gas-phase oxidative addition Ir(C2H4)Cp + SiH2Cl2 → Ir(SiH2Cl)(C2H4)CpCl by PBE0-D3(BJ)//ωB97X-D3(BJ) (remark: the same calculation in ωB97M-V missed its lab check on transition metals' reaction enthalpies) -> ΔH$_{rxn}$ at 298 K -180.2 kJ/mol
gas-phase reaction Ni(acac)2 + HF → NiF(acac) + Hacac, acac: acetylacetonato by CCSD(T)//PBE0-D3(BJ) (remark: not checked against measurements; a ground state's spin is unsure) -> enthalpy of reaction at 298 K 102.8 kJ/mol
the gas-phase ligand exchange SiF4 + SiH3N(CH3)2 → SiF3N(CH3)2 + SiH3F by PW6B95-D3(BJ)//ωB97X-D3(BJ) (remark: not checked against measurements) -> ΔH$_{rxn}$ at 298 K -15.3 kJ/mol
gas-phase reaction Si3H8 + HF → SiH(SiH3)2F + H2 by PBE0-D3(BJ) -> enthalpy of reaction at 298 K -85.9 kJ/mol, ΔS(298 K, 1 bar) for the reaction -16 J/(mol K)
gas-phase reaction Al(CH3CH(CH2)CH3)2(acac) → Al(CH3CH(CH2)CH3)2 + acac, acac: acetylacetonate by PBE0-D3(BJ) (remark: not checked against measurements) -> enthalpy of reaction at 298 K 557.9 kJ/mol, reaction entropy change, ΔS$_r$, at 298 K and 1 bar 237 J/(mol K)
gas-phase reaction Pb(NEtMe)4 → PbH(NEtMe)3 + MeN=CHMe by ωB97M(2)//PBE0-D3(BJ) (remark: not checked against measurements) -> enthalpy of reaction at 298 K 59.1 kJ/mol
gas-phase reaction cyclo[CH(CH(CH3)2)CH2CH2CH(CH3)CH2CH2] → cyclo[CH(CH3)CH2CH2CH(CHCH3)CH2CH2] + CH3 by r²SCAN+rVV10//PBE0-D3(BJ) (remark: not checked against measurements) -> enthalpy of reaction at 298 K 319.8 kJ/mol
gas-phase reaction MoCl$_4$ + N$_2$H$_4$ → Mo(NH$_2$NH)Cl$_3$ + HCl by r²SCAN-D4//ωB97X-D3(BJ) (remark: the same calculation in ωB97M-V missed its lab check on transition metals' reaction enthalpies) -> ΔH$_{rxn}$ at 298 K -7.4 kJ/mol
the gas-phase ligand exchange MoOF4 + Si2H6 → MoH(O)F3 + SiH3SiH2F by PBE0-D3(BJ)//ωB97X-D3(BJ) (remark: not checked against measurements) -> ΔH$_{rxn}$ at 298 K -0.1 kJ/mol
gas-phase reaction MoCp2Cl2 → MoCpCl2 + Cp by optB88-vdW//PBE0-D3(BJ) (remark: not checked against measurements) -> enthalpy of reaction at 298 K 270.5 kJ/mol
gas-phase reaction Ca(acac)2 + H2O → Ca(OH)(acac) + Hacac, acac: acetylacetonato by PBE0-D3(BJ) (remark: not checked against measurements) -> enthalpy of reaction at 298 K 124.8 kJ/mol, ΔS(298 K, 1 bar) for the reaction 51 J/(mol K)
gas-phase abstraction Ti(N(CH3)2)3Cp + H → Ti(CH3NCH2)(N(CH3)2)2Cp + H2 by PW6B95-D3(BJ)//ωB97X-D3(BJ) (remark: the same calculation in ωB97M-V missed its lab check on transition metals' reaction enthalpies) -> ΔH$_{rxn}$ at 298 K -102.7 kJ/mol
gas-phase abstraction from Al(CH$_3$)$_2$Cl by atomic hydrogen to form Al(CH$_3$)$_2$ and HCl by ωB97M-V//ωB97X-D3(BJ) -> ΔH$_{rxn}$ at 298 K 92.5 kJ/mol, reaction free energy ΔG at 100 °C and 1 bar 79.7 kJ/mol, reaction free energy ΔG at 200 °C and 1 bar 76.4 kJ/mol, reaction free energy ΔG at 300 °C and 1 bar 73.3 kJ/mol, reaction free energy ΔG at 400 °C and 1 bar 70.4 kJ/mol
the gas-phase reaction Pt(CH3)3Cp → Pt(CH3)2Cp + CH3 by PBE0-D3(BJ) (remark: not checked against measurements) -> enthalpy of reaction at 298 K 212.0 kJ/mol, reaction entropy change, ΔS$_r$, at 298 K and 1 bar 164 J/(mol K)
gas-phase reaction Al(OEt)3 + H2O → Al(OH)(OEt)2 + EtOH by CCSD(T)//PBE0-D3(BJ) (remark: not checked against measurements) -> enthalpy of reaction at 298 K 0.0 kJ/mol
gas-phase reaction Zr(OMe)3(OiPr) → ZrH(OMe)3 + Me2CO by ωB97M(2)//PBE0-D3(BJ) (remark: not checked against measurements) -> enthalpy of reaction at 298 K 217.1 kJ/mol
gas-phase reaction WF6 + SiH4 → WHF5 + SiH3F by r²SCAN-D4//PBE0-D3(BJ) (remark: not checked against measurements) -> enthalpy of reaction at 298 K 57.3 kJ/mol
NbI$_5$ + Si$_2$H$_6$ → NbHI$_4$ + SiH$_3$SiH$_2$I (gas-phase ligand exchange) by r²SCAN-D4//ωB97X-D3(BJ) (remark: not checked against measurements) -> ΔH$_{rxn}$ at 298 K 5.8 kJ/mol
gas-phase reaction Bi(NEt2)3 → Bi(NHEt)(NEt2)2 + C2H4 by ωB97M(2)//PBE0-D3(BJ) (remark: not checked against measurements) -> enthalpy of reaction at 298 K 77.6 kJ/mol
gas-phase reaction Ru(C2H5)Cp(CO) + Si(CH3)(OSiH3)3 → Ru(Si(OSiH3)3)(C2H5)(CH3)Cp(CO), second reactant: a molecular model of a methyl; surface modeled: a low-k organosilicate by PW6B95-D3(BJ)//ωB97X-D3(BJ) (remark: not checked against measurements) -> ΔH$_{rxn}$ at 298 K 7.1 kJ/mol
gas-phase abstraction from SiHF$_3$ by atomic hydrogen to form SiF$_3$ and H$_2$ by PBE0-D3(BJ)//ωB97X-D3(BJ) -> ΔH$_{rxn}$ at 298 K -16.3 kJ/mol
gas-phase reaction CoCp(CO) + Si(OH)(NH2)3 → CoH(OSi(NH2)3)Cp(CO), second reactant: a molecular model of a silanol on nitride; surface modeled: silicon nitride by r²SCAN-D4//ωB97X-D3(BJ) (remark: not checked against measurements) -> ΔH$_{rxn}$ at 298 K -8.1 kJ/mol
the gas-phase abstraction SiHCl3 + H → SiCl3 + H2 by PW6B95-D3(BJ)//ωB97X-D3(BJ) -> ΔH$_{rxn}$ at 298 K -55.0 kJ/mol
gas-phase reaction InEt2(hmds) → InHEt(hmds) + C2H4, hmds: bis(trimethylsilyl)amido by ωB97M(2)//PBE0-D3(BJ) (remark: not checked against measurements) -> enthalpy of reaction at 298 K 109.4 kJ/mol